Simulation summary

DFT-r2SCAN predicts that tetragonal SnV4CGe4 in I-4m2 (lattice fixed to that of SnSi4CGe4) has a total magnetic moment per atom of 0.60 μ_B/atom.